DFT results

Formula, Symmetry, System, Method, Result
Ca2Ni3CuSi2, P3m1, "(10-11) surface, ending in Si over Ni and, on the other side, ending in Ni over Cu", r2SCAN, average surface energy 1.62 J m-2; mean direction-averaged surface stress (tensile positive) 0.9 N/m
Y2RhSi3, "P63/mmc, no. 194", "(10-10) face, terminated by 2 Y over Y and, on the other side, terminated by Y over 4 Si", r2SCAN, average surface energy 1.88 J m-2; mean direction-averaged surface stress (tensile positive) 0.6 N/m
LaAu3Ge, "Cm, no. 8", "(001) face, terminated by Au over La and, on the other side, terminated by 2 Au over Ge", r2SCAN, average surface energy 1.01 J m-2; mean direction-averaged surface stress (tensile positive) 0.0 N/m
NdCo12B6, "R-3m, no. 166", "(11-20) face, terminated by 3 Co over 2 Co and, on the other side, terminated by NdCo2B2 over 3 Co", r2SCAN, average surface energy 2.60 J m-2; mean direction-averaged surface stress (tensile positive) 1.2 N/m
Ni3VTe2Se2, "Cmm2, no. 35", "(001) face, terminated by half a plane of Ni over 2 Te and, on the other side, terminated by half a plane of Ni over 2 Se", r2SCAN, average surface energy 0.60 J m-2; mean direction-averaged surface stress (tensile positive) 0.0 N/m
SnGe3, P-4m2, "(100) surface, ending in 2 Ge over SnGe and, on the other side, ending in SnGe over 2 Ge", r2SCAN, average surface energy 1.00 J m-2; mean direction-averaged surface stress (tensile positive) -0.1 N/m
Nb2AlC MAX phase, P63/mmc, "(10-11) surface, ending in C over Al and, on the other side, ending in Al over Nb", r2SCAN, average surface energy 2.47 J m-2; mean direction-averaged surface stress (tensile positive) 1.3 N/m
La3YAl8, "P3m1, no. 156", "(10-11) face, terminated by half a plane of La over LaAl and, on the other side, terminated by half a plane of La over 2 Al, Al, 2 Al, La and YAl", r2SCAN, average surface energy 1.22 J m-2; mean direction-averaged surface stress (tensile positive) 1.4 N/m
AgAsSeO6, "P312, no. 149", "(10-11) face, terminated by 2 O over As and, on the other side, terminated by 2 O over Se", r2SCAN, average surface energy 0.60 J m-2; mean direction-averaged surface stress (tensile positive) 0.2 N/m
Zr3SiC, "Cmcm, no. 63", "(010) face, terminated by 2 Zr over Zr and, on the other side, terminated by 2 Si over 2 Zr", r2SCAN, average surface energy 2.25 J m-2; mean direction-averaged surface stress (tensile positive) 0.4 N/m
C10H8CoN6O4S2, "P-1, no. 2", "(100) face, terminated by 2 H (out of CH2O) over S and 2 C and, on the other side, terminated by H over CO (out of CH2O) and H", r2SCAN+rVV10, average surface energy 0.25 J m-2; offset of occupied surface levels above the VB edge 0.18 eV; mean direction-averaged surface stress (tensile positive) 0.0 N/m
YCu4Al8, "I4/mmm, no. 139", "(101) face, terminated by Al over Cu2Al2 and, on the other side, terminated by Al over YCu2Al2", r2SCAN, average surface energy 1.24 J m-2; mean direction-averaged surface stress (tensile positive) 1.9 N/m